## interstitial O atom close to the interface of amorphous HfO$_{2}$ with single-layer MoS$_{2}$, 0.1 Å into the monolayer MoS2 from interface 1, bonded to 1 S at charge 0, bonded to 1 H + 1 Hf at charge -2
r²SCAN+rVV10 results
remark: one site in one model; the defect moves or rebonds away from this site; the same calculation in HSE06 missed its lab check
effective correlation energy U (negative for negative-U behavior), charge state -1: -1.01 eV

## Si [Fd-3m], interstitial Li at the 30° Shockley partial, Burgers vector 1/6⟨112⟩, line along ⟨110⟩, glide plane (111), core structure: glide set, with its core atoms paired along the line, one defect per 15.4 Å of line
r²SCAN results
remark: this method missed its lab check
binding energy to the dislocation (positive = attractive) at a Fermi level 0.14 eV above the VBM: 0.48 eV
binding energy to the dislocation (positive = attractive) at a Fermi level 0.73 eV above the VBM: 0.48 eV

## TaSi2 [P6222], Fe migration by the interstitial mechanism
RPBE on r²SCAN geometries results
remark: not checked against measurements
migration energy along [001]: 2.54 eV
migration energy for three-dimensional diffusion: 2.62 eV
solution energy at the highest saddle point, relative to bulk Fe: 4.04 eV

## SiO$_{2}$ (amorphous, surface OH: 4.1 nm⁻²), band of the umbrella of CH3 bonded to C (mixed with the wag of CH2 bonded to C and N; 2 modes per cell) at the reacting site before the step O-H* + (O)2Hf(NEtMe)2* → (O)3Hf(NEtMe)* + HNEtMe (earlier: Hf(NEtMe)4 binds at O-H and loses NEtMe as HNEtMe, then the grafted group loses NEtMe as HNEtMe to another O-H), 1.5 nm² surface cell
r²SCAN+rVV10 results
remark: such values missed their lab check in r2SCAN+rVV10; one small patch, and a learned potential made the glass
intensity-weighted average harmonic wavenumber: 1390 cm-1

## low-density non-crystalline InGaZnO$_{4}$ (mass density 5.24 g/cm³), O atom (bonded to 3 In and 1 Ga; 3.41 Å from the defect) at an O vacancy with one H 3.9 Å away (charge -1; as H on metal; the missing O was bonded to 2 In and 1 Ga; the metals nearest to the vacant site are In at 1.6 Å, In at 2.0 Å, In at 2.9 Å, In at 3.5 Å and Ga at 3.5 Å)
LAK on r²SCAN geometries results
remark: such values missed their lab check; a learned potential made the glass; metals trap two of the electrons, and in HSE06 such forms are almost never as stable as charge +1
oxygen-17 quadrupolar coupling C_Q: -3.04 MHz

## HfZrO$_{4}$ [Pc, #7], Al$_{Zr}$–W$_{Hf}$ complex, alloy with ordered site occupancies, energetically preferred defect structure taken separately for each charge
r²SCAN results
remark: the supercell may bias an open shell's anisotropy; not checked against measurements
formation energy shift per percent of tensile biaxial (001) strain, q = -1, at E$_{F}$ = E$_{V}$: 95 meV/%
dE_f/dε (uniaxial stress ∥ [100], tensile ε > 0, q = -1, E$_{F}$ = E$_{VBM}$): 20 meV/%

## aqueous cleavage of the Si-O bond of Si(OH)3-OAs(OH)2 (a cluster model of arsenic-doped oxide) by water (helped by NH3), explicit solvation by 3 further H2O, 1 mol dm⁻³ etchant, by an associative mechanism
LC-ωPBE-D3(BJ)/SMD//B3LYP-D4 results
remark: this method missed its lab check
ΔG‡(25 °C, largest rise from reactants or any earlier minimum): 57.5 kJ mol⁻¹
log10 of the Eyring rate constant per bond (s⁻¹) at 25 °C and 1 M etchant: 2.7

## adsorbate-free W(110), one impact of a neutral 25 eV H atom, normally incident, aimed 0.87 Å from a top-layer W atom and 0.84 Å from one 2.1 Å deep, substrate temperature 0 K, depths relative to the highest substrate atom, negative above it
r²SCAN molecular dynamics results
remark: one trajectory, not a mean; leaves out the loss to the electrons, which may be larger
instantaneous projectile kinetic energy (t = 0.1 fs): 25.57 eV
instantaneous projectile kinetic energy (t = 1 fs): 26.74 eV
instantaneous projectile kinetic energy (t = 1.9 fs): 27.35 eV
instantaneous projectile kinetic energy (t = 2.8 fs): 23.07 eV
instantaneous projectile kinetic energy (t = 3.8 fs): 20.05 eV
instantaneous projectile kinetic energy (t = 4.7 fs): 26.02 eV